Calculated properties

According to HSE06, a V_{Ni}^{0} center in cubic MgYNiCu (F-43m) (32-atom cell, from the pure elements) (remark: doubtful: it includes the strain energy of another functional's geometry) has an E_f of 0.51 eV.